{"formula": "reaction CF3CF2CHF2(g) + e⁻ → CF3CF2CHF⁺(g) + F(g) + 2e⁻", "case": "parent molecule: 1,1,1,2,2,3,3-heptafluoropropane", "xc": "B2GP-PLYP-D3(BJ)//ωB97X-D3(BJ)", "remark": "this method's mean absolute error is over its lab check's limit", "reaction threshold energy from thermochemistry at 0 K [eV]": 14.46}
{"formula": "HCOOH(ads) on Ru(0001) with an initial EtCp coverage of 1.9 per nm²", "case": "1.59 nm² surface supercell", "xc": "r²SCAN+rVV10//rev-vdW-DF2", "remark": "the same calculation in rev-vdW-DF2 missed its lab check on clean surfaces; the clean surface's cell may differ in width", "ΔE_ads relative to the clean surface (positive = weaker adsorption) [eV]": 0.10}
{"formula": "reaction NH3* + Cl* → NH2* + HCl* on the Mo(110) surface", "xc": "RPBE//rev-vdW-DF2", "remark": "not checked against measurements", "reaction energy relative to isolated adsorbed species, without coadsorbate interactions [eV]": 1.62}
{"formula": "aniline adsorbed on bare In0.5Ga0.5As(110)", "case": "coverage 0.69 × 10¹⁴ cm⁻², molecular state", "xc": "r²SCAN+rVV10", "remark": "the alloy is an ordered stand-in", "net atoms-in-molecules (Bader) charge on the adsorbate [e]": 0.09, "adsorption-induced change in vacuum level, ΔE_vac [eV]": -0.72}
{"formula": "amorphous multicomponent oxide with In, Ga and Zn cations in a mole ratio of 5:1:6", "case": "O atom (bonded to 1 In and 2 Zn; 3.16 Å from the defect) at an O vacancy holding one H (charge -1; as H on metal; the missing O was bonded to 1 In, 1 Ga and 1 Zn; nearest metals Ga at 1.6 Å, In at 2.2 Å, Zn at 2.9 Å, In at 3.3 Å and In at 3.5 Å)", "xc": "HSE06 on r²SCAN geometries", "remark": "such values missed their lab check; a learned potential made the glass; it may ionize in a larger cell; metals trap two of the electrons, and in HSE06 such forms are almost never as stable as charge +1", "¹⁷O quadrupolar coupling constant C_Q [MHz]": 4.94}
{"formula": "C in place of one Co atom 3.0 Å below the Co/Si-terminated CoSi(100) surface", "case": "C relaxes off the site", "xc": "rev-vdW-DF2", "remark": "this method missed its lab check on pure metals; metastable, as the impurity lies lower away from the site; reference state: run without spin, though it may be magnetic", "E_seg (vs. equivalent site 4.3 Å deep, negative when this site is preferred) [eV]": -0.97}
{"formula": "near-interface V_O in a HfO2/SiO2/Si(001) heterostructure", "case": "2.6 Å into the amorphous SiO2 from interface 3, the second interface of SiO2 with HfO2, at a site bonded to 1 Hf + 1 Si", "xc": "HSE06", "remark": "one site in one model; a metastable level; this method missed its lab check", "vertical charge transition level above the Si VBM (charge +1 → 0) [eV]": 1.52, "Franck-Condon shift in the final state of the +1 → 0 charge transition [eV]": 1.18, "mass-weighted atomic displacement on charge capture or emission, ΔQ (+1/0) [amu^½ Å]": 7.7}
{"formula": "Sn-substituted Pca2₁ HfO2, 3.12% of cation sites", "case": "unstressed, disorder represented by a single Hf31SnO64 quasirandom cell", "xc": "PBEsol", "remark": "not checked against measurements", "lattice parameter a [Å]": 5.231, "b [Å]": 5.017, "cell length c [Å]": 5.044}
{"formula": "MeCHO adsorbed on β-Si3N4(0001) with 6.0 NH2 and 6.0 NH per nm²", "case": "coverage 0.67 per nm², reacted: C2H6NO (with NH2 from the surface, on Si)", "xc": "HSE06-D3//r²SCAN+rVV10", "remark": "not checked against measurements; other products may be lower", "adsorption energy with surface reaction, referenced to the gas-phase molecule (exothermic negative) [eV]": -1.18}
{"formula": "metal-insulator-metal stack of monoclinic (010) HfO2 with (001) TiN electrodes and an additional oxygen dose of 3.7 × 10¹⁴ atoms/cm²", "case": "Ti atom (bonded to 2 O at 1.91 to 2.51 Å and 5 N at 2.11 to 2.40 Å; bonded to the added O; 0.3 Å outside the electrode's outer plane) at interstitial O (2.0 Å into the monoclinic HfO2(010) from the electrode's outer plane) in a stack", "xc": "PBEsol ΔSCF on r²SCAN geometries", "remark": "atoms' shifts narrowly missed their lab check; one small model of the interface; includes a wider rearrangement of the stack", "Ti 2p3/2 binding energy relative to the Fermi level, calibrated to one measured line [eV]": 456.52, "Ti 2p core-level shift relative to the mean binding energy inside the defect-free electrode [eV]": 1.09, "Ti 2p initial-state shift with respect to the average binding energy in the electrode interior of the defect-free stack [eV]": 1.12, "screening contribution to the Ti 2p binding-energy shift, referenced to the average inside the electrode of the defect-free stack [eV]": -0.03}
{"formula": "bond scission of adsorbed CH3C(O)CHC(O)CHO that gives CH3C(O)CHC(O)CO* and H* on copper (111)", "xc": "rev-vdW-DF2", "breaking C-H bond distance at the TS [Å]": 1.68, "TS imaginary mode frequency with a frozen slab (absolute value) [cm^-1]": 637, "net atomic Bader charges summed over the adsorbate in the transition state [e]": -0.92, "ZPE(TS) − ZPE(reactant state) [eV]": -0.17}
{"formula": "Bi-doped, O-deficient tetragonal Hf0.5Zr0.5O2 (P42/nmc) with Bi on 12.5% of cation sites and compensating vacancies on 3.12% of O sites", "case": "unstressed, disorder represented by a single Hf14Zr14Bi4O62 quasirandom cell", "xc": "r²SCAN+rVV10", "remark": "the tetragonal cell is distorted, and is tetragonal only on average", "effective number of nearest neighbors of O": 3.3, "mean bond length at O sites [Å]": 2.150}